First-principles data

1. methylated a-SiO2 representing SiOCH, with surface densities of 2.8 nm⁻² for Si-CH3 and 1.4 nm⁻² for OH, reaction [CHO2]* + Ru(EtCp)2 → EtCp* + [CHO2]Ru(EtCp) (Ru(EtCp)2 = bis(ethylcyclopentadienyl)ruthenium) at a full inhibitor layer of HCOOH (bound by HCOOH + OH* → CHO2* + H2O; 1.4 per nm²), less one molecule per cell,, 1.45 nm² supercell, gas pressure 10 Pa: transition-state theory on HSE06-D3(BJ)//r2SCAN+rVV10 (remark: not checked against measurements; from a constrained structure, not a true saddle; one patch of a glass that a learned potential made; the slab may have a lower form; with estimated vibrations) log10 of the net rate per site in s⁻¹ at 150 °C, ignoring competing reactions -37.1, log10 of the net rate per site in s⁻¹ at 250 °C, ignoring competing reactions -30.3, log10 of the net rate per site in s⁻¹ at 350 °C, ignoring competing reactions -25.6